[MACE-MPA-0 (machine-learned potential)] GeHfTa [I4/mmm, no. 139], (001) facet, 14.6-Å-thick slab: surface energy γ = 1.7 J m-2
[r²SCAN+SOC] La8Rh5Co [I-4]: N(E) within ~0.4 eV of E_F = 0.576 states/eV per atom
[rVV10] I2O2Sr2Zn [I4/mmm, no. 139], two-dimensional (2D) nanosheet, 2-layer: harmonic average of the effective mass of holes over crystal directions = 0.508 m₀
[DFT-HSE06] Na2TlAs [P21/m], (010) surface, 6.8 Å film: mean nearest-neighbour distance = 2.901 Å, extent of the slab's atomic coordinates along the surface normal = 5.042 Å, shortest interatomic distance d_min = 2.796 Å
[DFT-r2SCAN] FeK2O6Ti [P4mm, no. 99] (remark: doubtful): N(E) within ~0.4 eV of E_F = 0.131 states/eV per atom, DOS spin polarization near E_F = 23.01 %
[DFT-r2SCAN] rhombohedral Po, (10-10) facet, 12.4-Å-thick slab: work function φ = 4.4 eV
[PBEsol+DMFT] Co5Ni6Pt3 [P3m1, no. 156]: max. long-lived d moment (PM state) = 1.267 Bohr magnetons, max. instantaneous d moment = 1.776 Bohr magnetons
[DFT-r2SCAN] AlCu5Ni2Pt2 [C2, no. 5], (100) facet, 4.2-Å-thick slab: computed bandgap energy = 0.0 eV
[PBEsol+SOC] BaFeP2W [I-4m2, no. 119], (100) facet, 5.8-Å-thick slab: magnetic moment per atom = 0.3 μB/atom
[rVV10] AgF12P2 [P-1, no. 2], two-dimensional (2D) nanosheet, 1L nanosheet (remark: doubtful: the average over energy may be far from the value at the Fermi level itself, and can even change the other way): N(E) within ~0.2 eV of E_F = 0.368 states/eV per atom
[DFT-r2SCAN] IrPt7 [Fm-3m, no. 225], H_i⁰, supercell size: 32 atoms: largest host-atom relaxation distance = 0.094 Å
[DFT-r2SCAN] CdHg3S5Zn [Cm, no. 8], H_i⁰, vs. pure elements, 30 atoms/cell (remark: doubtful): E_f = 1.2 eV
[DFT-HSE06] GaTeY2 [Cmcm, no. 63]: computed bandgap energy = 0.0 eV
[DFT-HSE06] Al4Nb3C6 [R-3m], neutral C vacancy (next to 3 Al and 3 Nb), 52-atom cell: N(E) within ~0.4 eV of E_F = 0.202 states/eV per atom
[DFT-PBEsol] Cl6NbRb [R-3m, no. 166], Se_Cl, 1-in-24 replacement: cell length a = 9.599 Å, c-axis length = 8.634 Å, avg. dopant–NN distance = 2.428 Å, lattice volume change on a per-atom basis = 0.148 %
[LAK] La3Mo2WN6 [C2/m]: N(E) within ~0.4 eV of E_F = 0.318 states/eV per atom
[DFT-PBEsol] Ta2MoCo8Ni [P3m1], neutral Ni-on-Co antisite (next to 7 Co, 1 Mo, 1 Ni and 3 Ta), 36-atom cell: N(E) within ~0.4 eV of E_F = 1.315 states/eV per atom, DOS spin polarization near E_F = -16.61 %, net spin magnetisation per cell = 11.43 Bohr magnetons, highest spin magnetic moment among all atomic sites = 1.036 Bohr magnetons
[DFT-r2SCAN] FeSi2 [P4/mmm], Cu substituting for Fe, 1 in 8: cell length a = 2.714 Å, c-axis length = 5.093 Å, average bond length at the dopant site (8 nearest neighbors) = 2.416 Å, lattice volume change on a per-atom basis = 2.241 %
[r²SCAN+rVV10] NbPt9Zr2 [P4/mmm, no. 123], Nb_Pt⁰ (site 4 of 4), vs. pure elements, 24 atoms/cell: E_f = 0.3 eV
[DFT-r2SCAN] ClI3In4 [Cmmm, no. 65]: cell length a = 9.582 Å, cell parameter along the b axis = 13.68 Å, c-axis length = 4.872 Å
[DFT-r2SCAN] stannite CdCu2GeSe4, As_Se, 1-in-16 replacement: energy of substitution = 1.0 eV
[r²SCAN+rVV10] Au2Ni7 [P-31m, no. 162], V_Ni⁰ (next to 6 Au and 6 Ni), Au-rich limit, 27-atom supercell (remark: doubtful: it includes the strain energy of another functional's geometry): E_f = 0.8 eV
[DFT-PBEsol] Ag3Ba2PdSb4 [P-4m2, no. 115], Pb_Ag (4-fold site), 1-in-12 replacement: N(E) within ~0.4 eV of E_F = 0.413 states/eV per atom
[DFT-PBEsol] OS2Y2 [P21/c, no. 14], I_S (5-fold site), 1-in-16 replacement (remark: doubtful: the moment doesn't fit the electron count, so bands are partly filled on this k-mesh): net spin magnetisation per cell = 0.849 Bohr magnetons, highest spin magnetic moment among all atomic sites = 0.037 Bohr magnetons